At the r2SCAN+rVV10 level, a single Pd adatom on clean ZrN(100) (remark: the program warned about an electronic state) shows a shortest distance to an N atom at the transition state of the lowest-barrier hop of 2.60 angstrom, an adatom height at the transition state of the easiest hop, relative to the clean surface's outermost atom of 2.11 angstrom, a QTAIM (Bader) charge at the saddle point of the lowest-barrier hop of -0.83 e and an abs(m_s) of the adatom from Hirshfeld partitioning, saddle point of the lowest-barrier hop of 0.00 Bohr magnetons.